HSE06 run on Ga3AlAs3Sb (R3m) finished: a = 4.091 Å, c-axis length = 40.15 Å, crystal density = 4.989 g/cm^3, ⟨dNN⟩ = 2.476 Å, smallest interatomic separation = 2.448 Å
AM05 run on ScNaAs₂O₇ (C2, No. 5), tin replacing arsenic, 25% Sn substitution finished: net spin magnetic moment per cell = 0.995 Bohr magnetons, maximum local spin moment = 0.659 Bohr magnetons
r²SCAN run on Ca2Pd6Sb (C2/m), Li substituting for Pd (10-fold site), 1 in 24 finished: energy of substitution = 0.00 eV
r²SCAN run on intermetallic RuCuGa₂ (P4/mmm, No. 123) finished: density of states within about 0.2 eV of the Fermi energy = 0.283 states/eV per atom, Fermi-surface average of vF = 6.830 10⁵ m/s
r²SCAN run on calcium iridium gallium silicide Ca₂Ir₂GaSi (P4mm, No. 99) finished: density of states within about 0.4 eV of the Fermi energy = 0.389 states/eV per atom, G_VRH = 52.62 GPa, aggregate Young's modulus Y (VRH) = 128.5 GPa, elastic stiffness constant C11 = 195.5 GPa, elastic stiffness constant C12 = 57.43 GPa, elastic stiffness constant C13 = 39.43 GPa
r²SCAN run on vanadium cadmium bromide V₂CdBr₆, hafnium replacing vanadium in a sheet, 1 out of 10 (remark: doubtful) finished: IP = 4.04 eV
HSE12s run on yttrium bismuth telluride Y₄BiTe₃ (I4/mmm, No. 139), (100) slab, d_slab = 9.2 Å finished: computed band gap Eg = 0.00 eV
HSE06 run on KSrBi (P63/mmc) finished: computed direct band gap = 0.218 eV
PBEsol run on Ir₃Mn₃Zr₃SiGe₂ (Imm2, No. 44) finished: mh* (harmonic average over directions) = 0.282 mₑ, G_VRH = 80.13 GPa, aggregate Young's modulus Y (VRH) = 214.6 GPa, maximum zone-centre phonon frequency ω_max of the modelled cell = 304.2 cm^-1, ΔH_mix relative to ZrMnIrGe (F4̄3m) and ZrMnIrSi (F4̄3m) = -1.111 meV atom⁻¹, VRH Poisson's ratio = 0.339
rev-vdW-DF2 run on Ge3AsO4F3 (R3) finished: volume per atom = 16.7 A^3/atom
PBEsol run on intermetallic TaMn₃ (P3m1, No. 156), neutral tantalum vacancy (next to 12 Mn and 4 Ta), Ta-rich limit, 36-atom supercell (remark: not the ground state) finished: defect formation energy = 3.96 eV
HSE06 run on intermetallic TaIrNiZn (I4̄m2, No. 119), iron replacing iridium, 1 out of 8 finished: energy of substitution = 2.82 eV
LDA run on Ga₂In₄PAs₅ (C2, No. 5), neutral gallium vacancy, 36-atom simulation cell finished: computed energy separation between the highest filled and lowest empty states = 0.000 eV
RS-DDH run on strontium manganese fluoride SrMnF₆ (R3̄m, No. 166) finished: maximum local spin moment = 2.689 Bohr magnetons
WC run on Mg₂HgCdSSe₃ (Cm, No. 8) (remark: doubtful: it includes the strain energy of another functional's geometry) finished: ΔH_mix relative to Cd₂Mg₂SSe₃ (P3m1) and Hg₂Mg₂SSe₃ (P3m1) = 0.360 meV atom⁻¹
r²SCAN run on palladium copper silver antimonide Pd₃CuAgSb (Pm, No. 6) finished: density of states within about 0.4 eV of the Fermi energy = 0.349 states/eV per atom
r2SCAN+rVV10 run on β-chromic arsenate, lead replacing chromium, 1 out of 8 finished: net spin magnetic moment per cell = 20 Bohr magnetons, maximum local spin moment = 2.568 Bohr magnetons
Hartree-Fock run on Zr₂Ge₃SiN₈ (R3m, No. 160), antimony replacing silicon, 1 out of 4 finished: computed energy separation between the highest filled and lowest empty states = 7.410 eV
r2SCAN+SOC run on intermetallic LaPt₄CuGa₂ (R3̄m, No. 166), silicon replacing gallium, 1 out of 8 finished: energy of substitution = -0.17 eV
r2SCAN+D3(BJ)-ATM run on kesterite CZGeS (I4̄, No. 82), titanium replacing zinc, 1 out of 4 finished: energy of substitution = -0.37 eV
r²SCAN run on geikielite (MgTiO3) (R-3), Cu substituting for Ti, 25% Cu finished: computed largest Eg near the Fermi energy = 2.295 eV, computed energy separation between the highest filled and lowest empty states = 0.000 eV [experiment: undoped MgTiO3 (R-3): band gap = 3.7 eV (298 K)]
BEEF-vdW run on MoW₃S₄Te₄, iodine replacing sulfur (site 2 of 2) in a sheet, 1 out of 12 (remark: doubtful) finished: net spin magnetic moment per cell = 0.492 Bohr magnetons, maximum local spin moment = 0.129 Bohr magnetons
mBEEF run on neptunium palladium silicide NpPd₂Si₂ (I4/mmm, No. 139), antimony replacing silicon, 1 out of 10 (remark: not the ground state; doubtful: it includes the strain energy of another functional's geometry) finished: energy of substitution = -0.41 eV
r2SCAN+SOC run on PdAuO2 (P63/mmc), Cu substituting for Au, 1 in 8 finished: density of states within about 0.4 eV of the Fermi energy = 0.569 states/eV per atom
r²SCAN run on V2CrS6 (C2/m), sheet, 1 layer finished: net magnetization = 0.46 μB per atom
LDA run on intermetallic TiAgIn(112̄0) surface (P6₃/mmc, No. 194), d_slab = 7.0 Å (remark: doubtful: it includes the strain energy of another functional's geometry) finished: surface energy σ = 1.48 J/m²
PET-OMat-S (machine-learned potential) run on intermetallic Mn₃Co₂ (C2/m, No. 12) finished: volume per atom = 11.1 A^3/atom
LDA run on RuCoAl2 (Pmm2), neutral Al vacancy (next to 6 Al, 2 Co and 6 Ru), 24-atom cell finished: density of states within about 0.4 eV of the Fermi energy = 0.828 states/eV per atom
r²SCAN run on Nb2Pd (P4/nmm), Cu substituting for Pd, 1 in 8 finished: a = 3.299 Å, c-axis length = 9.306 Å, average bond length at the dopant site (14 nearest neighbors) = 2.925 Å, volumetric strain based on volume per atom = -0.704 %
PET-OMat-S (machine-learned potential) run on hafnium niobium platinum sulfide HfNbPtS₆ (P3m1, No. 156), neutral sulfur vacancy (site 3 of 6), 36-atom supercell, referenced to the pure elements (remark: doubtful: it includes the strain energy of another functional's geometry) finished: defect formation energy = 1.91 eV
HSE06 run on Li₅NBr₂(010) surface (Immm, No. 71), d_slab = 6.0 Å finished: computed direct band gap = 3.015 eV
LDA run on Ti2NbCN2 (I4/mmm), (110) surface, 8.6 Å film finished: density of states within about 0.2 eV of the Fermi energy = 0.440 states/eV per atom